DFT results

With TASK on r²SCAN+rVV10 geometries, we obtain for a short-circuited Al(111)/ZrO2(001)/Al(111) capacitor with a polar Pca2_1 film (8 cation layers thick, fcc Al strained to match the film, abrupt interfaces, single domain, polarization referenced to cubic fluorite) (remark: the same calculation in r2SCAN+rVV10 missed its lab check; the electrode is strained by up to 6.5%; includes any change in the interface's bonding) a Φ_n(P away from electrode) − Φ_n(P toward electrode) of -0.30 eV.
With PBEsol with a finer k-mesh on r²SCAN+rVV10 geometries, we obtain for a short-circuited W(110)/ZrO2(001)/W(110) capacitor with a polar Pca2_1 film (8 cation planes thick, bcc W strained to fit the film, abrupt single-domain model, polarization counted from cubic fluorite, with 1/2 O added for each outermost cation at its top interface, at the bottom electrode) (remark: the same calculation in r2SCAN+rVV10 missed its lab check; includes any change in the interface's bonding) a Φ_n(P away from electrode) − Φ_n(P toward electrode) of -0.36 eV.